DFT results

Crystal; Symmetry; Method; Mean atomic volume [Å³ per atom]
RbNa2Mg2Sb4; P4/nmm, tetragonal; r2SCAN meta-GGA; 30.4